First-principles data

Within r²SCAN+rVV10 on r²SCAN geometries, an Mg atom inserted into amorphous Si2N2O (cell average, taking the minimum-energy configuration from each cell) (remark: not checked against measurements; a learned potential made the glass; the guest binds to a flaw of the glass in some cells) is found to have a trap level E_t − E_v (0/2+) of 1.38 eV.
N-site B in disilicon dinitride oxide [Cmc21] was studied in r²SCAN with HSE06 band edges (remark: a charge may not be stable; the host's gap may be too narrow), where its trap level E_t − E_v (1+/2+) equals 0.61 eV, its trap depth E_c − E_t (1+/2+) equals 6.00 eV, its trap level E_t − E_v (0/1+) equals 0.66 eV and its trap depth E_c − E_t (0/1+) equals 5.95 eV.